model SiOCH: methylated a-SiO<sub>2</sub>, 2.8 Si-CH<sub>3</sub> nm⁻², 1.4 OH nm⁻², reaction O-[C3H9Si]* + Ru(EtCp)2 → O-Ru(EtCp)* + [C3H9Si]EtCp (Ru(EtCp)2 = bis(ethylcyclopentadienyl)ruthenium) at a full inhibitor layer of hexamethyldisilazane (bound by SiMe3(NHSiMe3) + H* → SiC3H9* + SiC3H11N; 0.7 per nm²), 1.45 nm² cell, gas at 10 Pa by transition-state theory on optB88-vdW//r2SCAN+rVV10 (remark: not checked against measurements; from a constrained structure, not a true saddle; one patch of a glass that a learned potential made; the final products' energy is unknown; the slab may have a lower form; with estimated vibrations) => log10 of the net rate per site in s⁻¹, ignoring competing reactions (150 °C) -40.7, log10 of the net rate per site in s⁻¹, ignoring competing reactions (250 °C) -33.1, log10 of the net rate per site in s⁻¹, ignoring competing reactions (350 °C) -28.0